Calculated properties

PBEsol against the same mixture run on CeNiAl in P-62m, compare: mixture finished: energy in PBEsol above the mixture of its competing phases = -54 meV per atom
PBEsol against the same mixture run on half-Heusler YNiBi, compare: mixture finished: energy in PBEsol above the mixture of its competing phases = -89 meV per atom
PBEsol against the same mixture run on Li4SbS2Br3 in P2_1/m, compare: mixture finished: energy in PBEsol above the mixture of its competing phases = 16 meV per atom
PBEsol against the same mixture run on Cu3AsS4 in I-42m, compare: mixture finished: energy in PBEsol above the mixture of its competing phases = 24 meV per atom
PBEsol against the same mixture run on NiBO3 in R-3, compare: mixture finished: energy in PBEsol above the mixture of its competing phases = 95 meV per atom
PBEsol against the same mixture run on WNiIr in P21/m, compare: mixture finished: energy in PBEsol above the mixture of its competing phases = 30 meV per atom
PBEsol against the same mixture run on Ta3WC3 in R3m, compare: mixture finished: energy in PBEsol above the mixture of its competing phases = 21 meV per atom
PBEsol against the same mixture run on CaNi3O6 in C2/m, compare: mixture finished: energy in PBEsol above the mixture of its competing phases = -2 meV per atom